Calculated properties

compound & space group & case & theory & DD-RSH-CAM defect formation energy of the +1 hydrogen interstitial at the valence band edge (relative to gaseous H$_2$) [eV] \\
\hline
Cd1 Ga1 Li1 O4 Zn1 & Pc & hydrogen at an interstitial site (H$_{\mathrm{i}}$) & the study of a defect in DD-RSH-CAM (with r2SCAN's lattice and size correction) & -2.95 \\
O3 Pb2 & P2$_1$/c & hydrogen at an interstitial site (H$_{\mathrm{i}}$) & the study of a defect in DD-RSH-CAM (with r2SCAN+rVV10's lattice and size correction) & -2.40 \\